Calculated properties

At the LAK level, monoclinic In₂Al₂N₃P [Cm] (remark: doubtful: it includes the strain energy of another functional's geometry) shows an energy of formation of -0.60 eV per atom.
At the r2SCAN level, rhombohedral As₂Sb₂S₃Se₃ [R3m] (remark: doubtful: it includes the strain energy of another functional's geometry) shows an energy of formation of -0.13 eV per atom.
According to r2SCAN, Sr3Zn2P4 [C2/m] has an energy of formation of -1.02 eV per atom.
According to rVV10, tetragonal VMoN [P4/nmm] has an energy of formation of -0.66 eV per atom.